Computed values

zinc-blende BeO, -1.6% biaxial strain in the (111) plane by DFT-PBE => strain energy 6.552 meV per atom, avg. in-plane stress (+ = tension) -9.212 GPa